Computed values

Compound; Space group; Functional; Result
Ca2Fe6P5; No. 139; r²SCAN; "free-carrier plasma frequency 1.65 eV; rms band velocity at the Fermi level 2.23 ×10⁵ m/s; resistivity–mean free path product (ρλ) 43.9 ×10⁻¹⁶ Ω m²; minimum unscreened plasma frequency 1.46 eV; maximum Drude plasma frequency 1.99 eV; ρλ product along the best axis 37.9 ×10⁻¹⁶ Ω m²"
HgCrF5; No. 15; r2SCAN+U; net magnetization 0.00 μ_B/atom